Calculated properties

At the HSE06 level, adsorbed Pt atom (Pt_ad) on free-standing monolayer 1T-HfS$_2$ (remark: such sites, shapes and spins missed their lab check) shows a height of the Pt atom above the sheet's outer atomic plane (charge -2) of 0.44 Å and a Bader charge of the Pt atom (charge -2) of -0.36 e. According to HSE06, an adatom of Pt on free-standing monolayer 2H-MoSe2 (remark: such sites, shapes and spins missed their lab check) has a height of the Pt atom above the sheet's outer atomic plane (charge 0) of 1.23 Å, a Bader charge of the Pt atom (charge 0) of -0.17 e, a net spin moment (charge -1) of 1 μB, a distance from the Pt atom to its nearest neighbour, Se (charge -1) of 2.40 Å, a height of the Pt atom above the sheet's outer atomic plane (charge -1) of 1.35 Å and a Bader charge of the Pt atom (charge -1) of -0.33 e.